First-principles data

When InGa2NPAs (P1) is calculated with PET-MAD-S 1.6 (machine-learned potential), the volume per atom is 19 A^3/atom.
When TlCu3S2 (C2/m) is calculated with r²SCAN, the volume per atom is 18 A^3/atom.